DFT results

* SnZnSe2 (Pmmn): r2SCAN+rVV10 optical constant n at 589 nm 4.030, optical constant n at 193 nm 1.813, extinction coefficient κ (λ = 193 nm) 1.834
* B5N3As2 (Imm2): rSCAN (remark: doubtful) optical constant n at 589 nm 2.771